Computed values

With a collision-limit estimate on ωB97M-V//PBE0-D3(BJ), we obtain for the gas-phase reaction W(iBu)Cl5 → WCl5 + iBu (remark: not checked against measurements; spin-orbit coupling is treated only roughly) a log10 of an upper bound on the high-pressure rate constant in s⁻¹ (200 °C) of 11.2 and a log10 of an upper bound on the high-pressure rate constant in s⁻¹ (300 °C) of 12.8.

With ωB97M-V/SMD//B3LYP-D4, we obtain for the third transition state in the aqueous cleavage of the Si-O bond of Si(OH)3-OTi(OH)3 (a cluster model of a silicate of Ti) by HF (3 further explicit waters, etchant at 1 mol/L, associative path; at this point: Si-O breaks) a Si-O Wiberg bond order (bond to the leaving group) of 0.24, an intrinsic atomic orbital charge on the central Si of 1.95 e and an intrinsic atomic orbital charge on the leaving O of -0.78 e.

With HISS + transition-state theory with a kT/h prefactor, we obtain for oxygen vacancy near the a-Al2O3/a-In3GaZn2O8 interface (5.2 Å into the amorphous Al2O3 from interface 1, total charge +1, reaction: H in the O vacancy → the vacancy + H on a nearby anion) (remark: one path at one site in one model; may include a change elsewhere in the stack; not checked against measurements) a log10 of the zero-point-corrected forward rate per second (at 125 °C) of -34.8, a log10 of the zero-point-corrected forward rate per second (at 400 °C) of -15.1, a log10 of the zero-point-corrected reverse rate per second (at 125 °C) of -4.0 and a log10 of the zero-point-corrected reverse rate per second (at 400 °C) of 3.1.

Calculations on LaZnSn in P63/mmc (r2SCAN structure) with PBEsol + Boltzmann transport with a constant mean free path (remark: not checked against measurements) yield a transverse orbital magnetoresistance Δρ/ρ (averaged over three axes, with field times mean free path at 100 T nm) of 1.4 %, a transverse orbital magnetoresistance Δρ/ρ (averaged over three axes, with field times mean free path at 1000 T nm) of 66 %, a longitudinal orbital magnetoresistance Δρ/ρ (averaged over three axes, with field times mean free path at 100 T nm) of 0.27 % and a longitudinal orbital magnetoresistance Δρ/ρ (averaged over three axes, with field times mean free path at 1000 T nm) of 6.7 %.

With DFT-HSE06, we obtain for Sb on N's site in wurtzite GaN in P63mc (net spin 1 μB at charge +1 and 0 μB at charge 0) a mass-weighted displacement ΔQ between the charge states (+1/0) of 1.48 amu^½ Å and a largest displacement of an atom between the charge states (+1/0) of 0.09 Å.

Calculations on the gas-phase dissociation AlCpCl2⁻ (rearranged) → AlCpCl⁻ (rearranged) + Cl with ωB97M-V//ωB97X-D3(BJ) (remark: not checked against measurements) yield a dissociation energy at 0 K of 3.56 eV.

Calculations on Mg and Ta co-doped wurtzite AlN (16.7% and 8.33% of cation sites, respectively) ((0001)-oriented film at -1% biaxial strain, single Al36Mg8Ta4N48 special quasirandom structure, lowest unconstrained polarization-switching path found for 48 formula units) with r2SCAN+rVV10 (remark: not checked against measurements) yield a switching barrier of 85.8 meV per formula unit.

Calculations on a B atom (bonded to 3 Cl, and to O of the surface) of intact adsorbed BCl3 on bare MgO(100) (coverage 0.71 per nm²) with r2SCAN ΔSCF on r2SCAN+rVV10 geometries (remark: its lab check passed, but had no case like this; a bond of the surface opens) yield a core-level B 1s binding energy (from the vacuum level of the adsorbate-free surface, calibrated to one measured line) of 197.39 eV.

Calculations on a near-interface Ga dangling bond with three N back-bonds at Al2O3/Al0.25Ga0.75N(0001) (0.9 Å into the Al0.25Ga0.75N from interface 1, the Ga face, (0001), of Al0.25Ga0.75N against Al2O3, total charge 0, reaction: Ga-H + HF → Ga-F + H2) with DFT-r2SCAN (remark: one path at one site in one model; an end point may not be fully relaxed; the products have a lower arrangement; not checked against measurements) yield an energy of the final state relative to the neutral passivated site alone and HF in the gas of -0.18 eV.

With PBEsol ΔSCF on r2SCAN+rVV10 geometries, we obtain for a surface Al atom (bonded to 3 O, and to O of the adsorbate; 0.3 Å above the adsorbate-free surface's top heavy atom) beside intact adsorbed CO2 on Al2O3(0001) (α phase, clean surface) (areal coverage of 0.73 per square nanometer) a core-level Al 2p3/2 binding-energy shift (relative to the substrate's own line) of 0.50 eV.

Calculations on a Zn atom (bonded to 4 O; to 5 O without the defect; 3.51 Å from the defect) at an O vacancy (charge +2; the missing O was bonded to 1 Ga and 3 Zn; nearest metals Zn at 1.8 Å, Zn at 2.3 Å, Zn at 2.3 Å, Ga at 2.3 Å and Ga at 3.2 Å) in amorphous In-Ga-Zn-O (In:Ga:Zn = 1:1:4) with LAK on r2SCAN geometries (remark: such values missed their lab check; a learned potential made the glass; includes a lasting rearrangement of the glass) yield a quadrupole coupling C_Q of ⁶⁷Zn of -10.4 MHz.

With DFT-PBEsol, we obtain for Zr2Al in I4/mcm (remark: not checked against measurements) a product ρλ of resistivity and mean free path (constant mean free path, along a) of 14.4 ×10⁻¹⁶ Ω m², a product ρλ of resistivity and mean free path (constant mean free path, along c) of 9.16 ×10⁻¹⁶ Ω m² and a product ρλ of resistivity and mean free path (constant mean free path, averaged over directions) of 12.1 ×10⁻¹⁶ Ω m².